First-principles data

| Formula | Space group | Case | Method | Lowest optical phonon at the zone centre (negative if imaginary) [cm⁻¹] |
|---|---|---|---|---|
| monoclinic Pb4SiGe5 | #8 | lattice fixed to that of Sn4SiGe5 | PET-OMat-S (machine-learned potential) | 10.23 |
| tetragonal MnGaGe | #129 | -3.6% biaxial (100) strain at constant perpendicular cell length | PET-OMat-S (machine-learned potential) | 87.33 |